Relaxed structures from a DFT study of an adlayer of CO on Al/Cu-terminated η2-CuAl(001) (axes b < c < a)

They can include metastable forms and reference structures, such as a clean host or a free molecule. Learned potentials proposed many of the starting structures, and made any amorphous part.

A slab (Al60C5Cu55O5), relaxed in rev-vdW-DF2 with the first 80 atoms held:
125
Lattice="11.861 0 0 -5.7262 10.3872 0 0 0 30" pbc="T T F"
Al 3.222 1.439 6
Cu 5.719 1.651 6.026
Al -0.295 3.516 6
Cu 2.202 3.728 6.026
Al 8.048 5.594 6
Cu -1.315 5.806 6.026
Al 4.531 7.671 6
Cu 7.028 7.883 6.026
Al 1.013 9.749 6
Cu 3.511 9.961 6.026
Al 8.217 1.863 6.053
Al 4.699 3.94 6.053
Al 1.182 6.018 6.053
Al -2.335 8.095 6.053
Al 6.008 10.173 6.053
Cu 1.074 1.818 7.314
Cu 9.417 3.895 7.314
Cu 5.9 5.973 7.314
Cu 2.382 8.05 7.314
Cu -1.135 10.128 7.314
Cu 10.333 1.429 7.399
Cu 6.815 3.507 7.399
Cu 3.298 5.584 7.399
Cu -0.219 7.662 7.399
Cu -3.737 9.739 7.399
Al 5.745 1.694 8.638
Al 2.228 3.772 8.638
Al -1.29 5.849 8.638
Al 7.054 7.926 8.638
Al 3.536 10.004 8.638
Al 2.954 0.985 8.86
Al -0.563 3.063 8.86
Al 7.78 5.14 8.86
Al 4.263 7.217 8.86
Al 0.745 9.295 8.86
Al 0.163 0.276 9.083
Al 8.507 2.353 9.083
Al 4.989 4.431 9.083
Al 1.472 6.508 9.083
Al -2.046 8.586 9.083
Cu 7.436 0.541 10.321
Cu 3.919 2.618 10.321
Cu 0.401 4.696 10.321
Cu -3.116 6.773 10.321
Cu 5.227 8.851 10.321
Cu 4.834 0.152 10.406
Cu 1.317 2.229 10.406
Cu -2.201 4.307 10.406
Cu 6.143 6.384 10.406
Cu 2.625 8.462 10.406
Al 9.552 0.107 11.668
Cu 0.189 0.319 11.694
Al 2.686 0.531 11.72
Al 6.035 2.185 11.668
Cu 8.532 2.397 11.694
Al -0.832 2.608 11.72
Al 2.517 4.262 11.668
Cu 5.015 4.474 11.694
Al 7.512 4.686 11.72
Al -1 6.34 11.668
Cu 1.497 6.551 11.694
Al 3.995 6.763 11.72
Al -4.518 8.417 11.668
Cu -2.02 8.629 11.694
Al 0.477 8.841 11.72
Cu 7.404 0.486 12.982
Cu 3.886 2.564 12.982
Cu 0.369 4.641 12.982
Cu -3.148 6.718 12.982
Cu 5.195 8.796 12.982
Cu 4.802 0.097 13.067
Cu 1.284 2.175 13.067
Cu -2.233 4.252 13.067
Cu 6.111 6.33 13.067
Cu 2.593 8.407 13.067
Al 0.214 0.362 14.305
Al 8.557 2.44 14.305
Al 5.04 4.517 14.305
Al 1.523 6.595 14.305
Al -1.995 8.672 14.305
Al 5.8 1.769 14.504
Al 2.288 3.854 14.493
Al -1.248 5.941 14.492
Al 7.092 8.011 14.505
Al 3.564 10.049 14.535
Al 4.319 7.24 14.735
Al 0.738 9.355 14.733
Al -0.51 3.153 14.846
Al 3.003 1.069 14.851
Al 7.83 5.223 14.851
Cu 10.256 1.298 16.034
Cu 7.712 0.945 16.146
Cu 6.719 3.385 16.058
Cu 0.636 5.095 16.122
Cu 3.179 5.465 16.066
Cu -0.268 7.502 16.06
Cu 5.447 9.287 16.15
Cu -3.799 9.597 16.061
Cu 4.183 3.017 16.193
Cu -2.897 7.198 16.194
Al 0.572 0.97 17.056
Al 8.917 3.047 17.052
Al 5.36 5.145 17.115
Al -1.6 9.255 17.116
Al 2.023 3.428 17.237
Al -1.494 5.505 17.235
Cu 4.335 7.363 17.247
Cu 0.836 9.432 17.244
Al 5.573 1.287 17.283
Al 1.849 7.149 17.35
Al 6.778 7.578 17.286
Al 3.3 9.607 17.401
Cu 3.03 1.119 17.503
Cu -0.484 3.2 17.513
Cu 7.859 5.271 17.503
C 1.381 6.503 19.201
C 3.746 10.371 19.205
C 2.936 1.034 19.359
C -0.484 3.188 19.373
C 7.837 5.085 19.354
O 9.685 0.353 20.273
O 1.153 6.232 20.296
O 2.837 1.001 20.505
O -0.447 3.232 20.523
O 7.868 4.922 20.492

A slab (Al60C7Cu55O7), relaxed in rev-vdW-DF2 with the first 80 atoms held:
129
Lattice="11.861 0 0 -5.7262 10.3872 0 0 0 30" pbc="T T F"
Al 3.222 1.439 6
Cu 5.719 1.651 6.026
Al -0.295 3.516 6
Cu 2.202 3.728 6.026
Al 8.048 5.594 6
Cu -1.315 5.806 6.026
Al 4.531 7.671 6
Cu 7.028 7.883 6.026
Al 1.013 9.749 6
Cu 3.511 9.961 6.026
Al 8.217 1.863 6.053
Al 4.699 3.94 6.053
Al 1.182 6.018 6.053
Al -2.335 8.095 6.053
Al 6.008 10.173 6.053
Cu 1.074 1.818 7.314
Cu 9.417 3.895 7.314
Cu 5.9 5.973 7.314
Cu 2.382 8.05 7.314
Cu -1.135 10.128 7.314
Cu 10.333 1.429 7.399
Cu 6.815 3.507 7.399
Cu 3.298 5.584 7.399
Cu -0.219 7.662 7.399
Cu -3.737 9.739 7.399
Al 5.745 1.694 8.638
Al 2.228 3.772 8.638
Al -1.29 5.849 8.638
Al 7.054 7.926 8.638
Al 3.536 10.004 8.638
Al 2.954 0.985 8.86
Al -0.563 3.063 8.86
Al 7.78 5.14 8.86
Al 4.263 7.217 8.86
Al 0.745 9.295 8.86
Al 0.163 0.276 9.083
Al 8.507 2.353 9.083
Al 4.989 4.431 9.083
Al 1.472 6.508 9.083
Al -2.046 8.586 9.083
Cu 7.436 0.541 10.321
Cu 3.919 2.618 10.321
Cu 0.401 4.696 10.321
Cu -3.116 6.773 10.321
Cu 5.227 8.851 10.321
Cu 4.834 0.152 10.406
Cu 1.317 2.229 10.406
Cu -2.201 4.307 10.406
Cu 6.143 6.384 10.406
Cu 2.625 8.462 10.406
Al 9.552 0.107 11.668
Cu 0.189 0.319 11.694
Al 2.686 0.531 11.72
Al 6.035 2.185 11.668
Cu 8.532 2.397 11.694
Al -0.832 2.608 11.72
Al 2.517 4.262 11.668
Cu 5.015 4.474 11.694
Al 7.512 4.686 11.72
Al -1 6.34 11.668
Cu 1.497 6.551 11.694
Al 3.995 6.763 11.72
Al -4.518 8.417 11.668
Cu -2.02 8.629 11.694
Al 0.477 8.841 11.72
Cu 7.404 0.486 12.982
Cu 3.886 2.564 12.982
Cu 0.369 4.641 12.982
Cu -3.148 6.718 12.982
Cu 5.195 8.796 12.982
Cu 4.802 0.097 13.067
Cu 1.284 2.175 13.067
Cu -2.233 4.252 13.067
Cu 6.111 6.33 13.067
Cu 2.593 8.407 13.067
Al 0.214 0.362 14.305
Al 8.557 2.44 14.305
Al 5.04 4.517 14.305
Al 1.523 6.595 14.305
Al -1.995 8.672 14.305
Al 5.807 1.79 14.487
Al 2.283 3.863 14.478
Al -1.243 5.936 14.498
Al 7.09 7.991 14.507
Al 3.573 10.07 14.509
Al 4.276 7.247 14.717
Al 3.012 1.076 14.849
Al -0.48 3.115 14.825
Al 7.813 5.19 14.801
Al 0.746 9.397 14.836
Cu 10.247 1.297 16.033
Cu 3.208 5.436 16.046
Cu -0.272 7.518 16.049
Cu -3.815 9.603 16.02
Cu 6.72 3.387 16.073
Cu 5.462 9.252 16.091
Cu 7.697 0.921 16.189
Cu 4.161 3.025 16.169
Cu 0.62 5.098 16.158
Cu -2.911 7.162 16.161
Al 0.519 0.879 17.146
Al 8.902 3.03 17.102
Al 5.375 5.162 17.139
Al -1.684 9.192 17.134
Al 5.521 1.303 17.208
Al 1.992 3.385 17.207
Al 1.912 7.175 17.16
Cu 4.353 7.363 17.226
Al -1.474 5.546 17.364
Al 6.824 7.647 17.398
Al 3.383 9.641 17.388
Cu 3.012 1.087 17.506
Cu -0.498 3.177 17.495
Cu 7.862 5.275 17.477
Cu 0.809 9.413 17.502
C -1.11 6.294 19.192
C 7.189 8.39 19.232
C 3.912 10.248 19.229
C 7.776 5.156 19.33
C 3.002 1.028 19.369
C -0.479 3.071 19.353
C 0.707 9.443 19.361
O 9.922 0.098 20.319
O -0.979 6.667 20.274
O -4.54 8.706 20.332
O 3.026 1.017 20.518
O -0.444 3.04 20.504
O 7.749 5.081 20.48
O 0.636 9.531 20.507

A slab (Al60C7Cu55O7), relaxed in rev-vdW-DF2 with the first 80 atoms held:
129
Lattice="11.861 0 0 -5.7262 10.3872 0 0 0 30" pbc="T T F"
Al 3.222 1.439 6
Cu 5.719 1.651 6.026
Al -0.295 3.516 6
Cu 2.202 3.728 6.026
Al 8.048 5.594 6
Cu -1.315 5.806 6.026
Al 4.531 7.671 6
Cu 7.028 7.883 6.026
Al 1.013 9.749 6
Cu 3.511 9.961 6.026
Al 8.217 1.863 6.053
Al 4.699 3.94 6.053
Al 1.182 6.018 6.053
Al -2.335 8.095 6.053
Al 6.008 10.173 6.053
Cu 1.074 1.818 7.314
Cu 9.417 3.895 7.314
Cu 5.9 5.973 7.314
Cu 2.382 8.05 7.314
Cu -1.135 10.128 7.314
Cu 10.333 1.429 7.399
Cu 6.815 3.507 7.399
Cu 3.298 5.584 7.399
Cu -0.219 7.662 7.399
Cu -3.737 9.739 7.399
Al 5.745 1.694 8.638
Al 2.228 3.772 8.638
Al -1.29 5.849 8.638
Al 7.054 7.926 8.638
Al 3.536 10.004 8.638
Al 2.954 0.985 8.86
Al -0.563 3.063 8.86
Al 7.78 5.14 8.86
Al 4.263 7.217 8.86
Al 0.745 9.295 8.86
Al 0.163 0.276 9.083
Al 8.507 2.353 9.083
Al 4.989 4.431 9.083
Al 1.472 6.508 9.083
Al -2.046 8.586 9.083
Cu 7.436 0.541 10.321
Cu 3.919 2.618 10.321
Cu 0.401 4.696 10.321
Cu -3.116 6.773 10.321
Cu 5.227 8.851 10.321
Cu 4.834 0.152 10.406
Cu 1.317 2.229 10.406
Cu -2.201 4.307 10.406
Cu 6.143 6.384 10.406
Cu 2.625 8.462 10.406
Al 9.552 0.107 11.668
Cu 0.189 0.319 11.694
Al 2.686 0.531 11.72
Al 6.035 2.185 11.668
Cu 8.532 2.397 11.694
Al -0.832 2.608 11.72
Al 2.517 4.262 11.668
Cu 5.015 4.474 11.694
Al 7.512 4.686 11.72
Al -1 6.34 11.668
Cu 1.497 6.551 11.694
Al 3.995 6.763 11.72
Al -4.518 8.417 11.668
Cu -2.02 8.629 11.694
Al 0.477 8.841 11.72
Cu 7.404 0.486 12.982
Cu 3.886 2.564 12.982
Cu 0.369 4.641 12.982
Cu -3.148 6.718 12.982
Cu 5.195 8.796 12.982
Cu 4.802 0.097 13.067
Cu 1.284 2.175 13.067
Cu -2.233 4.252 13.067
Cu 6.111 6.33 13.067
Cu 2.593 8.407 13.067
Al 0.214 0.362 14.305
Al 8.557 2.44 14.305
Al 5.04 4.517 14.305
Al 1.523 6.595 14.305
Al -1.995 8.672 14.305
Al 5.797 1.763 14.513
Al 2.292 3.863 14.485
Al -1.241 5.95 14.485
Al 7.088 8.005 14.511
Al 3.559 10.043 14.543
Al 4.288 7.24 14.713
Al 0.753 9.329 14.714
Al 2.963 1.074 14.83
Al -0.511 3.152 14.843
Al 7.854 5.191 14.831
Cu 10.254 1.297 16.027
Cu 7.695 0.941 16.138
Cu 6.71 3.387 16.059
Cu 0.635 5.092 16.124
Cu 3.179 5.463 16.065
Cu -0.268 7.501 16.066
Cu 5.451 9.27 16.133
Cu -3.792 9.588 16.059
Cu 4.181 3.001 16.179
Cu -2.908 7.189 16.181
Al 0.548 0.929 17.084
Al 8.89 3.007 17.087
Al 5.349 5.146 17.146
Al -1.594 9.246 17.147
Al 2.019 3.409 17.22
Al -1.507 5.492 17.219
Cu 4.334 7.366 17.215
Cu 0.841 9.43 17.219
Al 1.859 7.164 17.343
Al 5.584 1.314 17.379
Al 6.798 7.602 17.377
Al 3.311 9.625 17.417
Cu 3.022 1.107 17.488
Cu -0.492 3.184 17.503
Cu 7.854 5.26 17.489
C 6.034 1.973 19.222
C 1.457 6.475 19.196
C 7.086 8.334 19.225
C 3.794 10.338 19.235
C 2.891 1.097 19.344
C 7.914 5.157 19.346
C -0.52 3.162 19.364
O 9.755 0.26 20.319
O 6.308 2.261 20.302
O 1.27 6.152 20.284
O -4.713 8.732 20.303
O 2.796 1.139 20.491
O -0.524 3.186 20.514
O 8.005 5.109 20.493

A slab (Al60C7Cu55O7), relaxed in rev-vdW-DF2 with the first 80 atoms held:
129
Lattice="11.861 0 0 -5.7262 10.3872 0 0 0 30" pbc="T T F"
Al 3.222 1.439 6
Cu 5.719 1.651 6.026
Al -0.295 3.516 6
Cu 2.202 3.728 6.026
Al 8.048 5.594 6
Cu -1.315 5.806 6.026
Al 4.531 7.671 6
Cu 7.028 7.883 6.026
Al 1.013 9.749 6
Cu 3.511 9.961 6.026
Al 8.217 1.863 6.053
Al 4.699 3.94 6.053
Al 1.182 6.018 6.053
Al -2.335 8.095 6.053
Al 6.008 10.173 6.053
Cu 1.074 1.818 7.314
Cu 9.417 3.895 7.314
Cu 5.9 5.973 7.314
Cu 2.382 8.05 7.314
Cu -1.135 10.128 7.314
Cu 10.333 1.429 7.399
Cu 6.815 3.507 7.399
Cu 3.298 5.584 7.399
Cu -0.219 7.662 7.399
Cu -3.737 9.739 7.399
Al 5.745 1.694 8.638
Al 2.228 3.772 8.638
Al -1.29 5.849 8.638
Al 7.054 7.926 8.638
Al 3.536 10.004 8.638
Al 2.954 0.985 8.86
Al -0.563 3.063 8.86
Al 7.78 5.14 8.86
Al 4.263 7.217 8.86
Al 0.745 9.295 8.86
Al 0.163 0.276 9.083
Al 8.507 2.353 9.083
Al 4.989 4.431 9.083
Al 1.472 6.508 9.083
Al -2.046 8.586 9.083
Cu 7.436 0.541 10.321
Cu 3.919 2.618 10.321
Cu 0.401 4.696 10.321
Cu -3.116 6.773 10.321
Cu 5.227 8.851 10.321
Cu 4.834 0.152 10.406
Cu 1.317 2.229 10.406
Cu -2.201 4.307 10.406
Cu 6.143 6.384 10.406
Cu 2.625 8.462 10.406
Al 9.552 0.107 11.668
Cu 0.189 0.319 11.694
Al 2.686 0.531 11.72
Al 6.035 2.185 11.668
Cu 8.532 2.397 11.694
Al -0.832 2.608 11.72
Al 2.517 4.262 11.668
Cu 5.015 4.474 11.694
Al 7.512 4.686 11.72
Al -1 6.34 11.668
Cu 1.497 6.551 11.694
Al 3.995 6.763 11.72
Al -4.518 8.417 11.668
Cu -2.02 8.629 11.694
Al 0.477 8.841 11.72
Cu 7.404 0.486 12.982
Cu 3.886 2.564 12.982
Cu 0.369 4.641 12.982
Cu -3.148 6.718 12.982
Cu 5.195 8.796 12.982
Cu 4.802 0.097 13.067
Cu 1.284 2.175 13.067
Cu -2.233 4.252 13.067
Cu 6.111 6.33 13.067
Cu 2.593 8.407 13.067
Al 0.214 0.362 14.305
Al 8.557 2.44 14.305
Al 5.04 4.517 14.305
Al 1.523 6.595 14.305
Al -1.995 8.672 14.305
Al 5.793 1.784 14.489
Al 2.289 3.863 14.472
Al -1.23 5.942 14.477
Al 7.125 8.003 14.479
Al 3.541 10.062 14.525
Al -0.486 3.158 14.835
Al 7.862 5.186 14.828
Al 4.28 7.246 14.773
Al 2.989 1.079 14.859
Al 0.757 9.403 14.854
Cu 10.295 1.304 15.947
Cu 5.429 9.181 15.987
Cu -3.859 9.631 16.045
Cu 6.733 3.368 16.056
Cu 3.213 5.435 16.059
Cu -0.302 7.526 16.054
Cu 7.703 0.923 16.19
Cu 4.151 3.021 16.183
Cu 0.652 5.107 16.175
Cu -2.903 7.176 16.156
Al 1.924 7.269 17.023
Al 8.905 2.975 17.1
Al 1.93 3.271 17.136
Al 5.401 5.141 17.083
Al -1.673 9.235 17.115
Al 5.512 1.307 17.233
Al -1.52 5.461 17.209
Cu 4.358 7.38 17.435
Al 6.866 7.675 17.362
Al 0.299 0.629 17.514
Cu 2.966 1.058 17.516
Cu -0.515 3.141 17.48
Cu 7.851 5.267 17.483
Cu 0.856 9.438 17.505
Al 3.532 9.866 17.524
C 10.698 0.056 19.042
C -4.561 8.364 19.202
C -0.436 3.147 19.342
C 7.837 5.147 19.338
C 4.179 7.303 19.284
C 2.901 1.093 19.376
C 0.85 9.301 19.358
O 10.691 0.051 20.229
O -4.338 8.649 20.294
O 4.058 7.275 20.427
O 2.866 1.177 20.522
O -0.342 3.178 20.487
O 7.838 5.084 20.487
O 0.863 9.203 20.504

A slab (Al60C7Cu55O7), relaxed in rev-vdW-DF2 with the first 80 atoms held:
129
Lattice="11.861 0 0 -5.7262 10.3872 0 0 0 30" pbc="T T F"
Al 3.222 1.439 6
Cu 5.719 1.651 6.026
Al -0.295 3.516 6
Cu 2.202 3.728 6.026
Al 8.048 5.594 6
Cu -1.315 5.806 6.026
Al 4.531 7.671 6
Cu 7.028 7.883 6.026
Al 1.013 9.749 6
Cu 3.511 9.961 6.026
Al 8.217 1.863 6.053
Al 4.699 3.94 6.053
Al 1.182 6.018 6.053
Al -2.335 8.095 6.053
Al 6.008 10.173 6.053
Cu 1.074 1.818 7.314
Cu 9.417 3.895 7.314
Cu 5.9 5.973 7.314
Cu 2.382 8.05 7.314
Cu -1.135 10.128 7.314
Cu 10.333 1.429 7.399
Cu 6.815 3.507 7.399
Cu 3.298 5.584 7.399
Cu -0.219 7.662 7.399
Cu -3.737 9.739 7.399
Al 5.745 1.694 8.638
Al 2.228 3.772 8.638
Al -1.29 5.849 8.638
Al 7.054 7.926 8.638
Al 3.536 10.004 8.638
Al 2.954 0.985 8.86
Al -0.563 3.063 8.86
Al 7.78 5.14 8.86
Al 4.263 7.217 8.86
Al 0.745 9.295 8.86
Al 0.163 0.276 9.083
Al 8.507 2.353 9.083
Al 4.989 4.431 9.083
Al 1.472 6.508 9.083
Al -2.046 8.586 9.083
Cu 7.436 0.541 10.321
Cu 3.919 2.618 10.321
Cu 0.401 4.696 10.321
Cu -3.116 6.773 10.321
Cu 5.227 8.851 10.321
Cu 4.834 0.152 10.406
Cu 1.317 2.229 10.406
Cu -2.201 4.307 10.406
Cu 6.143 6.384 10.406
Cu 2.625 8.462 10.406
Al 9.552 0.107 11.668
Cu 0.189 0.319 11.694
Al 2.686 0.531 11.72
Al 6.035 2.185 11.668
Cu 8.532 2.397 11.694
Al -0.832 2.608 11.72
Al 2.517 4.262 11.668
Cu 5.015 4.474 11.694
Al 7.512 4.686 11.72
Al -1 6.34 11.668
Cu 1.497 6.551 11.694
Al 3.995 6.763 11.72
Al -4.518 8.417 11.668
Cu -2.02 8.629 11.694
Al 0.477 8.841 11.72
Cu 7.404 0.486 12.982
Cu 3.886 2.564 12.982
Cu 0.369 4.641 12.982
Cu -3.148 6.718 12.982
Cu 5.195 8.796 12.982
Cu 4.802 0.097 13.067
Cu 1.284 2.175 13.067
Cu -2.233 4.252 13.067
Cu 6.111 6.33 13.067
Cu 2.593 8.407 13.067
Al 0.214 0.362 14.305
Al 8.557 2.44 14.305
Al 5.04 4.517 14.305
Al 1.523 6.595 14.305
Al -1.995 8.672 14.305
Al 5.793 1.775 14.498
Al 2.275 3.852 14.498
Al -1.233 5.929 14.498
Al 7.094 7.994 14.487
Al 3.579 10.092 14.498
Al 2.993 1.051 14.758
Al -0.482 3.11 14.83
Al 7.82 5.19 14.794
Al 4.287 7.276 14.794
Al 0.748 9.389 14.83
Cu 10.266 1.289 16.047
Cu 6.74 3.37 16.049
Cu 3.215 5.452 16.049
Cu -0.309 7.535 16.047
Cu -3.823 9.594 15.984
Cu 4.166 3.037 16.141
Cu -2.895 7.152 16.133
Cu 5.452 9.227 16.132
Cu 7.662 0.935 16.188
Cu 0.637 5.084 16.188
Al 8.899 3.026 17.112
Al 5.41 5.143 17.061
Al 1.871 7.177 17.112
Al 0.55 0.853 17.205
Al -1.728 9.204 17.205
Cu 3.019 1.096 17.271
Al 5.471 1.294 17.251
Al 2.009 3.338 17.251
Al -1.479 5.548 17.366
Al 6.917 7.696 17.402
Al 3.364 9.693 17.366
Cu -0.508 3.181 17.493
Cu 7.851 5.288 17.475
Cu 4.358 7.35 17.475
Cu 0.822 9.4 17.494
C -1.138 6.303 19.197
C -4.503 8.449 19.222
C 3.864 10.349 19.199
C 7.717 5.196 19.328
C 4.341 7.182 19.326
C -0.491 3.11 19.354
C 0.749 9.388 19.354
O 9.829 0.251 20.288
O -0.995 6.652 20.286
O -4.346 8.719 20.332
O -0.482 3.131 20.505
O 7.631 5.176 20.477
O 4.365 7.091 20.475
O 0.76 9.412 20.505

A slab (Al60C10Cu55O10), relaxed in rev-vdW-DF2 with the first 80 atoms held:
135
Lattice="11.861 0 0 -5.7262 10.3872 0 0 0 30" pbc="T T F"
Al 3.222 1.439 6
Cu 5.719 1.651 6.026
Al -0.295 3.516 6
Cu 2.202 3.728 6.026
Al 8.048 5.594 6
Cu -1.315 5.806 6.026
Al 4.531 7.671 6
Cu 7.028 7.883 6.026
Al 1.013 9.749 6
Cu 3.511 9.961 6.026
Al 8.217 1.863 6.053
Al 4.699 3.94 6.053
Al 1.182 6.018 6.053
Al -2.335 8.095 6.053
Al 6.008 10.173 6.053
Cu 1.074 1.818 7.314
Cu 9.417 3.895 7.314
Cu 5.9 5.973 7.314
Cu 2.382 8.05 7.314
Cu -1.135 10.128 7.314
Cu 10.333 1.429 7.399
Cu 6.815 3.507 7.399
Cu 3.298 5.584 7.399
Cu -0.219 7.662 7.399
Cu -3.737 9.739 7.399
Al 5.745 1.694 8.638
Al 2.228 3.772 8.638
Al -1.29 5.849 8.638
Al 7.054 7.926 8.638
Al 3.536 10.004 8.638
Al 2.954 0.985 8.86
Al -0.563 3.063 8.86
Al 7.78 5.14 8.86
Al 4.263 7.217 8.86
Al 0.745 9.295 8.86
Al 0.163 0.276 9.083
Al 8.507 2.353 9.083
Al 4.989 4.431 9.083
Al 1.472 6.508 9.083
Al -2.046 8.586 9.083
Cu 7.436 0.541 10.321
Cu 3.919 2.618 10.321
Cu 0.401 4.696 10.321
Cu -3.116 6.773 10.321
Cu 5.227 8.851 10.321
Cu 4.834 0.152 10.406
Cu 1.317 2.229 10.406
Cu -2.201 4.307 10.406
Cu 6.143 6.384 10.406
Cu 2.625 8.462 10.406
Al 9.552 0.107 11.668
Cu 0.189 0.319 11.694
Al 2.686 0.531 11.72
Al 6.035 2.185 11.668
Cu 8.532 2.397 11.694
Al -0.832 2.608 11.72
Al 2.517 4.262 11.668
Cu 5.015 4.474 11.694
Al 7.512 4.686 11.72
Al -1 6.34 11.668
Cu 1.497 6.551 11.694
Al 3.995 6.763 11.72
Al -4.518 8.417 11.668
Cu -2.02 8.629 11.694
Al 0.477 8.841 11.72
Cu 7.404 0.486 12.982
Cu 3.886 2.564 12.982
Cu 0.369 4.641 12.982
Cu -3.148 6.718 12.982
Cu 5.195 8.796 12.982
Cu 4.802 0.097 13.067
Cu 1.284 2.175 13.067
Cu -2.233 4.252 13.067
Cu 6.111 6.33 13.067
Cu 2.593 8.407 13.067
Al 0.214 0.362 14.305
Al 8.557 2.44 14.305
Al 5.04 4.517 14.305
Al 1.523 6.595 14.305
Al -1.995 8.672 14.305
Al 5.792 1.774 14.492
Al 2.275 3.851 14.492
Al -1.243 5.929 14.492
Al 7.101 8.006 14.492
Al 3.583 10.084 14.492
Al 2.988 1.043 14.796
Al -0.529 3.12 14.796
Al 7.814 5.198 14.796
Al 4.297 7.275 14.796
Al 0.779 9.352 14.796
Cu 10.254 1.295 16.027
Cu 6.736 3.372 16.028
Cu 3.219 5.45 16.028
Cu -0.299 7.527 16.028
Cu -3.816 9.604 16.028
Cu 7.656 0.913 16.141
Cu 4.138 2.99 16.141
Cu 0.621 5.067 16.141
Cu -2.897 7.145 16.141
Cu 5.447 9.222 16.141
Al 0.531 0.898 17.154
Al 8.874 2.975 17.154
Al 5.357 5.053 17.154
Al 1.84 7.131 17.154
Al -1.678 9.208 17.153
Al 5.564 1.387 17.366
Al 2.046 3.465 17.366
Al -1.471 5.542 17.366
Al 6.872 7.62 17.366
Al 3.355 9.697 17.366
Cu 3.021 1.098 17.48
Cu -0.496 3.175 17.479
Cu 7.847 5.253 17.479
Cu 4.33 7.33 17.48
Cu 0.812 9.408 17.48
C 9.523 0.057 19.183
C 6.007 2.134 19.183
C 2.489 4.212 19.183
C -1.028 6.288 19.184
C -4.546 8.366 19.184
C 2.985 1.037 19.341
C -0.532 3.115 19.341
C 7.808 5.194 19.341
C 4.292 7.271 19.341
C 0.775 9.347 19.341
O 9.712 0.375 20.275
O 6.196 2.451 20.274
O 2.678 4.529 20.274
O -0.84 6.606 20.275
O -4.357 8.683 20.275
O 2.998 1.055 20.493
O -0.521 3.134 20.493
O 7.816 5.214 20.493
O 4.302 7.291 20.493
O 0.784 9.367 20.493

A slab (Al60C10Cu55O10), relaxed in rev-vdW-DF2 with the first 80 atoms held:
135
Lattice="11.861 0 0 -5.7262 10.3872 0 0 0 30" pbc="T T F"
Al 3.222 1.439 6
Cu 5.719 1.651 6.026
Al -0.295 3.516 6
Cu 2.202 3.728 6.026
Al 8.048 5.594 6
Cu -1.315 5.806 6.026
Al 4.531 7.671 6
Cu 7.028 7.883 6.026
Al 1.013 9.749 6
Cu 3.511 9.961 6.026
Al 8.217 1.863 6.053
Al 4.699 3.94 6.053
Al 1.182 6.018 6.053
Al -2.335 8.095 6.053
Al 6.008 10.173 6.053
Cu 1.074 1.818 7.314
Cu 9.417 3.895 7.314
Cu 5.9 5.973 7.314
Cu 2.382 8.05 7.314
Cu -1.135 10.128 7.314
Cu 10.333 1.429 7.399
Cu 6.815 3.507 7.399
Cu 3.298 5.584 7.399
Cu -0.219 7.662 7.399
Cu -3.737 9.739 7.399
Al 5.745 1.694 8.638
Al 2.228 3.772 8.638
Al -1.29 5.849 8.638
Al 7.054 7.926 8.638
Al 3.536 10.004 8.638
Al 2.954 0.985 8.86
Al -0.563 3.063 8.86
Al 7.78 5.14 8.86
Al 4.263 7.217 8.86
Al 0.745 9.295 8.86
Al 0.163 0.276 9.083
Al 8.507 2.353 9.083
Al 4.989 4.431 9.083
Al 1.472 6.508 9.083
Al -2.046 8.586 9.083
Cu 7.436 0.541 10.321
Cu 3.919 2.618 10.321
Cu 0.401 4.696 10.321
Cu -3.116 6.773 10.321
Cu 5.227 8.851 10.321
Cu 4.834 0.152 10.406
Cu 1.317 2.229 10.406
Cu -2.201 4.307 10.406
Cu 6.143 6.384 10.406
Cu 2.625 8.462 10.406
Al 9.552 0.107 11.668
Cu 0.189 0.319 11.694
Al 2.686 0.531 11.72
Al 6.035 2.185 11.668
Cu 8.532 2.397 11.694
Al -0.832 2.608 11.72
Al 2.517 4.262 11.668
Cu 5.015 4.474 11.694
Al 7.512 4.686 11.72
Al -1 6.34 11.668
Cu 1.497 6.551 11.694
Al 3.995 6.763 11.72
Al -4.518 8.417 11.668
Cu -2.02 8.629 11.694
Al 0.477 8.841 11.72
Cu 7.404 0.486 12.982
Cu 3.886 2.564 12.982
Cu 0.369 4.641 12.982
Cu -3.148 6.718 12.982
Cu 5.195 8.796 12.982
Cu 4.802 0.097 13.067
Cu 1.284 2.175 13.067
Cu -2.233 4.252 13.067
Cu 6.111 6.33 13.067
Cu 2.593 8.407 13.067
Al 0.214 0.362 14.305
Al 8.557 2.44 14.305
Al 5.04 4.517 14.305
Al 1.523 6.595 14.305
Al -1.995 8.672 14.305
Al 5.788 1.757 14.505
Al 2.294 3.861 14.482
Al -1.244 5.933 14.473
Al 7.096 8.016 14.496
Al 3.572 10.069 14.499
Al 0.762 9.322 14.692
Al 2.95 1.068 14.823
Al -0.514 3.135 14.836
Al 7.846 5.181 14.814
Al 4.29 7.261 14.779
Cu 10.253 1.28 16.03
Cu -0.306 7.513 16.017
Cu 7.665 0.934 16.091
Cu 4.169 2.959 16.138
Cu 6.698 3.382 16.056
Cu 0.633 5.074 16.104
Cu 3.207 5.461 16.075
Cu -2.915 7.155 16.119
Cu 5.431 9.222 16.145
Cu -3.772 9.573 16.07
Al 0.536 0.882 17.117
Al 8.876 2.993 17.087
Al 2.022 3.393 17.211
Al -1.501 5.503 17.219
Cu 0.834 9.399 17.186
Al 5.3 4.984 17.332
Al 1.773 7.12 17.317
Al -1.635 9.143 17.331
Al 5.557 1.267 17.365
Cu 4.321 7.328 17.437
Al 6.842 7.574 17.353
Al 3.274 9.657 17.366
Cu 3.018 1.077 17.494
Cu -0.497 3.169 17.488
Cu 7.833 5.247 17.481
C 9.382 0.075 19.177
C 6.216 1.742 19.203
C 4.7 4.378 19.16
C 1.275 6.436 19.155
C -1.666 8.402 19.201
C 7.133 8.403 19.163
C 7.941 5.148 19.336
C 4.251 7.374 19.293
C 2.914 1.129 19.352
C -0.526 3.186 19.352
O 9.495 0.477 20.249
O 4.38 4.174 20.249
O 1.04 6.155 20.245
O -4.709 8.819 20.238
O 6.623 1.88 20.273
O -1.592 8.063 20.3
O 4.235 7.414 20.447
O 2.854 1.2 20.5
O -0.531 3.236 20.501
O 8.025 5.109 20.484
